Compound	Case	Theory	Remark	Result
bare amorphous HfO2 surface	reaction Ru(tmm)(CO)3 → Ru(tmm)(CO)2* + CO (Ru(tmm)(CO)3 = tricarbonyl(trimethylenemethane)ruthenium), 1.19 nm² cell, gas at 10 Pa	transition-state theory on r²SCAN+rVV10	this method missed its lab check on sticking probabilities; one patch of a glass that a learned potential made	log10(k_rev/s⁻¹) at 250 °C 5.2; log10 of the reactive uptake coefficient at 250 °C -7.0
a-Al2O3 with an OH site density of 7.2 sites/nm²	reaction [C6H5N]H* + InCp → [C6H5N]In* + CpH (InCp = (cyclopentadienyl)indium) at a full inhibitor layer of aniline (bound by aniline + OH* → C6H6N* + H2O; 4.5 per nm²), 1.11 nm² cell, gas at 10 Pa	transition-state theory on rev-vdW-DF2//r²SCAN+rVV10	not checked against measurements; from a constrained structure, not a true saddle; one patch of a glass that a learned potential made; the slab has a lower form; with estimated vibrations	log10 of the first-order rate constant for reaction of the adsorbed species, in s⁻¹, at 250 °C -23.5
dried amorphous SiO2, with strained, exposed Si and 1.4 free OH per nm²	reaction O-H* + Hf(NEtMe)4 → O-Hf(NEtMe)3* + HNEtMe (Hf(NEtMe)4 = tetrakis(ethylmethylamido)hafnium), 1.45 nm² cell, gas at 10 Pa	transition-state theory on r²SCAN+rVV10	this method missed its lab check on sticking probabilities; no saddle was found; one patch of a glass that a learned potential made; the path is probably at a poor site; the slab has a lower form	lg(r_net / s⁻¹) per site, competing pathways excluded, T = 150 °C -1.2; lg(r_net / s⁻¹) per site, competing pathways excluded, T = 250 °C 2.2; lg(r_net / s⁻¹) per site, competing pathways excluded, T = 350 °C 3.9; lg(r_net / s⁻¹) per site, competing pathways excluded, T = 450 °C 4.0
clean Rh(111) surface	reaction [C4H9S]* + MoCl5 → Cl* + [C4H9S]MoCl4 at a full inhibitor layer of butanethiol (bound by BuSH → C4H9S* + ½ H2; 7.0 per nm²), 0.99 nm² cell	r²SCAN+rVV10	not checked against measurements; a surface atom is drawn up, over an unknown barrier; an inhibitor lifts off the surface, over an unknown barrier; from a constrained structure, not a true saddle; r2SCAN+rVV10's magnetism here may be an artefact	ETS relative to the separated reactants 2.83 eV